Calculated properties

Crystal	Space group	System	Method	Remark	Average outward displacement of the defect's nearest neighbors [angstrom]	Maximum displacement of a host atom from its unrelaxed position [angstrom]
Mn2CoSb	F-43m	neutral Sb-on-Co antisite, 32-atom cell	r²SCAN	doubtful: the cell may not be fully relaxed	0.160	0.257